Simulation summary

compound & space group & method & n-type doping limit (E$_{CBM}$ − E$_{F}$) [eV] & lowest Fermi level attainable by p-type doping, referenced to the VBM [eV] \\
\hline
In$_{4}$SbAsP$_{2}$ & Pc & the study of doping limits (r2SCAN+rVV10, against HSE06's band edges) & -0.81 & -0.58 \\